adsorbed CO2 on a fluorinated monoclinic HfO2 (-111) surface carrying 18.3 F atoms per nm², adsorbed without dissociation, 0.76/nm² by r2SCAN+rVV10 (remark: the surface is metastable, as it has a lower form) → d_min(O_ads-Hf_surf) 2.63 Å, maximum adsorption-induced C–O bond length change 0.010 Å